vdW-DF-C09 run on CsRbLi2Br4 (space group Imm2), +2.4% shear strain between [100] and [010] finished: conduction-band effective mass = 0.36 mₑ
DFT (r2SCAN) run on InO7Pb2Y (space group #74) finished: conduction-band effective mass = 0.20 mₑ
DFT (r2SCAN) run on K3RbMgP2 (space group R3m), on the lattice of K3RbCdP2 finished: conduction-band effective mass = 0.26 mₑ
DFT (r2SCAN) run on strontium metatantalate (space group #123), +2% biaxial strain in the (001) plane, other dimensions held (remark: doubtful) finished: conduction-band effective mass = 0.45 mₑ